A (10-11) slab of rhombohedral Ag2CuAl2 in R-3m (9.9 Å thick) was studied in EV93, where its work function φ equals 3.6 eV.

Within DFT-HSE06, a (001) slab of orthorhombic ScNbB3 in Cmcm (10.9 Å thick) is found to have a work function φ of 3.8 eV.

A (10-10) slab of rhombohedral Y4PdAg2Ga in R-3m (4.3 Å thick) was studied in HISS, where its work function φ equals 3.1 eV.

The (110) surface of Hf4TiZn5 in P4/mmm (9.1 Å film) was studied in DFT-r2SCAN, where its work function φ equals 4.3 eV.

The (110) surface of Ca2PtAu in P4/mmm (12.4 Å film) was studied in HSE03 (remark: doubtful), where its work function φ equals 2.9 eV.

A (100) slab of monoclinic Sc2Cu2Zn3 in C2/m (4.2 Å thick) was studied in DFT-HSE06, where its work function φ equals 3.3 eV.

A (111) slab of cubic Zr3Sn in Pm-3m (7.6 Å thick) was studied in DFT-PBEsol, where its work function φ equals 4.2 eV.

Within r2SCAN+SOC, a (10-10) slab of β-niobium hemicarbide in P-31m (20.2 Å thick) is found to have a work function φ of 3.5 eV.

Within DFT-PBEsol, a (10-11) slab of hexagonal MnSn in P6/mmm (7.4 Å thick) is found to have a work function φ of 4.4 eV.

A (11-20) slab of hexagonal TaWCN in P-6m2 (5.8 Å thick) was studied in DFT-r2SCAN, where its work function φ equals 4.6 eV.

The (10-10) surface of ZrPd2Sb in P63/mmc (11.5 Å film) was studied in DFT-HSE06, where its work function φ equals 3.8 eV.

A (11-20) slab of hexagonal CrIr in P-6m2 (12.0 Å thick) was studied in r2SCAN+rVV10 (remark: doubtful: the cells may be in different spin or electronic states, so their differences needn't come from the stated change), where its work function φ equals 4.8 eV.

Within DFT-HSE06, a (11-20) slab of trigonal HfPd2P2 in P-3m1 (7.8 Å thick) is found to have a work function φ of 4.9 eV.

A (110) slab of tetragonal MgSc3Ir2 in P4/mmm (4.4 Å thick) was studied in r2SCAN+SOC, where its work function φ equals 3.6 eV.

Within DFT-PBEsol, a (100) slab of tetragonal MgLaIrGe2 in I-4m2 (8.3 Å thick) is found to have a work function φ of 3.4 eV.

Within DFT-PBEsol, a (001) slab of orthorhombic TaV2Ge6 in C222 (19.8 Å thick) is found to have a work function φ of 4.5 eV.